First-principles data

Calculations on an O atom (neighbours Ga at 1.93 Å (which has 5 O), Zn at 2.04 Å (4 O), In at 2.19 Å (6 O), In at 2.22 Å (6 O)) in InGaZnO4 (amorphous, quench rate = 270 K/ps) (defect-free quenched configuration #4, spectral broadening 1 eV, measured ZnO peak used as the energy calibration standard) with r2SCAN with a full core hole (remark: not checked against measurements; a learned potential made the glass) yield a peak cross-section of the O K-edge absorption (1st of 2 peaks) of 1.29 Mb and a peak cross-section of the O K-edge absorption (2nd of 2 peaks) of 0.85 Mb.